Simulation summary

| Formula | Symmetry | System | Method | Remark | Result | lab value |
|---|---|---|---|---|---|---|
| Cd6S5Se | R3, #146 | Cd-site Ga (Ga_Cd) (site 1 of 4), 1 in every 12 substituted | OFR2 | - | theoretical largest eigenvalue gap in the neighborhood of the Fermi level 0.909 eV; theoretical highest occupied to lowest unoccupied eigenvalue gap 0.000 eV | - |
| ordered Mg0.5Cd0.5Se0.25Te0.75 | C2, #5 | neutral missing Te atom (v_Te) (site 1 of 3), supercell of 32 atoms | DSH | - | theoretical largest eigenvalue gap in the neighborhood of the Fermi level 2.496 eV; theoretical highest occupied to lowest unoccupied eigenvalue gap 2.496 eV | - |
| Al4Sb3P | P-43m | neutral P-on-Al antisite, 32-atom cell | DFT-HSE06 | - | theoretical largest eigenvalue gap in the neighborhood of the Fermi level 0.852 eV; theoretical highest occupied to lowest unoccupied eigenvalue gap 0.852 eV | - |
| calcium metagermanate perovskite | Pnma, #62 | O-site H (H_O) (5-fold site), 1 in every 24 substituted | DFT (LDA) | - | theoretical largest eigenvalue gap in the neighborhood of the Fermi level 2.243 eV; theoretical highest occupied to lowest unoccupied eigenvalue gap 0.000 eV | - |
| Mg12La6Zn6AsP17 | P31m | - | DFT-r2SCAN | - | theoretical largest eigenvalue gap in the neighborhood of the Fermi level 0.807 eV; theoretical highest occupied to lowest unoccupied eigenvalue gap 0.807 eV | - |
| MoSTe | Pnma | P substituting for S, 1 in 8 | DD-r²SCANH | doubtful: a missing or small moment may come from starting with too little spin, or none | theoretical largest eigenvalue gap in the neighborhood of the Fermi level 0.601 eV; theoretical highest occupied to lowest unoccupied eigenvalue gap 0.000 eV; net spin magnetic moment per cell 0.000 μ_B; largest local spin magnetic moment μ_spin 0.000 μ_B | - |
| ordered Mg0.5Zn0.5O | P-4m2, #115 | neutral Zn-on-Mg antisite defect (Zn_Mg), supercell of 32 atoms | GW (G0W0@r²SCAN) | - | theoretical largest eigenvalue gap in the neighborhood of the Fermi level 3.637 eV; theoretical highest occupied to lowest unoccupied eigenvalue gap 3.637 eV | Mg0.5Zn0.5O (alloy): band gap 4.5 eV (film, metastable solid solution) |
| Cr3Mn3O8 | C2/m, #12 | neutral missing Mn atom (v_Mn) (4-fold site), supercell of 28 atoms | r²SCANh | not the ground state | theoretical largest eigenvalue gap in the neighborhood of the Fermi level 1.335 eV; theoretical highest occupied to lowest unoccupied eigenvalue gap 1.335 eV; net spin magnetic moment per cell 39 μ_B; largest local spin magnetic moment μ_spin 4.244 μ_B | - |